[LDA (VWN)] In3BN4 (space group P-43m): density of states within about 0.2 eV of the Fermi level = 0.044 states/eV per atom